Computed values

According to r2SCAN+rVV10, S5 Sb1 Se1 [P1] has a total magnetic moment per atom of 0.00 μB per atom.
At the HSE06 hybrid DFT level, TlCrGeSeS3 [P-1] shows a computed lowest direct bandgap of 1.72 eV and a computed E_g^SOC of 1.68 eV.
At the r2SCAN meta-GGA level, a (101) slab of Ag24 Br8 Pd1 S7 [P-1] (remark: perhaps lowered by a distortion) shows a surface energy per unit area of 0.16 J m⁻².
At the r2SCAN meta-GGA level, Co2 Ir5 Mn1 [Amm2] shows a G of 129 GPa and a modulus of elasticity of 334 GPa.
At the r2SCAN meta-GGA level, SrCu2Si [Pmmn] shows an enthalpy of formation of -0.31 eV per atom.
At the r2SCAN+rVV10 level, O2 Sc2 Te1 [I4/mmm] shows a G of 49 GPa and a modulus of elasticity of 126 GPa.
At the r2SCAN meta-GGA level, Rh1 Sn4 Th4 [P-43m] shows a total magnetic moment per atom of 0.00 μB per atom.
At the r2SCAN meta-GGA level, Ag3Ge2Si3P6 [I-43m] shows a bulk modulus B of 80 GPa.
At the r2SCAN meta-GGA level, a (010) slab of zinc molybdate (ZnMoO4) [P2/c] shows an ionization potential of 7.42 eV.
According to HSEsol, C3 N12 Sc8 [P-31m] has a computed band gap E_g of 3.03 eV.
According to r2SCAN meta-GGA, the (001) surface of PtCuBe2 [P4/mmm] has a surface energy per unit area of 1.81 J m⁻².
According to r2SCAN meta-GGA, FeCoPt2 [I4/mmm] has a bulk modulus B of 221 GPa.
According to r2SCAN meta-GGA, a (0001) slab of Mo3 Nb2 Ni7 P11 S2 [P3m1] (spin-restricted) has a surface energy per unit area of 0.05 J m⁻².
At the r2SCAN meta-GGA level, S6O17 [P1] shows a calculated density of 2.32 g cm⁻³, an E_compound − E_competing phases of 22 meV atom⁻¹ and an E_coh per atom of 3.96 eV per atom.
According to r2SCAN+rVV10, As2 Rb1 Sn2 [C2/m] has a total magnetic moment per atom of 0.00 μB per atom.
At the r2SCAN+U level, Mn1 Ni16 O32 Si7 [P-42m] (remark: the magnetic order is undecided) shows a largest atomic magnetic moment of 2.81 Bohr magnetons, a net magnetization of 0.07 T and a magnetic energy difference ΔE = E_other − E_FM (lowest-energy other order) of -17 meV per magnetic atom.
According to r2SCAN meta-GGA, InSnI4 [Pm] has an atomic volume of 48.4 Å3/atom.
According to r2SCAN meta-GGA, Hf9C6Sb2 [C2/m] has an atomic volume of 16.2 Å3/atom.
At the HSE06 hybrid DFT level, famatinite (Cu3SbS4) shows a computed band gap E_g of 0.43 eV. In experiments on it, the band gap is 0.74 eV (famatinite, 298 K).
According to r2SCAN meta-GGA, As1 Ba4 Cu1 S3 [P63/mmc] has a total magnetic moment per atom of 0.00 μB per atom.
At the r2SCAN, against HSE06's band edges level, Au_{i} in zircon-type hafnium silicate shows a position of the defect's donor level below E_CBM of 2.69 eV, an acceptor energy level E_A measured from the top of the valence band of 4.55 eV and a depth ΔE of the deepest defect level from the closer of E_c and E_v of 2.69 eV.
According to HSE06 hybrid DFT, Bi2 Ge1 O8 Te1 [P2/c] has a computed lowest direct bandgap of 2.41 eV and a computed E_g^SOC of 2.34 eV.
At the r2SCAN meta-GGA level, Bi1 Cl2 F1 S4 W2 [P1] shows a G of 13 GPa and a modulus of elasticity of 33 GPa.
At the HSE06 hybrid DFT level, aluminum antimonate (AlSbO4) [I41md] shows a computed lowest direct bandgap of 3.52 eV and a computed E_g^SOC of 3.52 eV.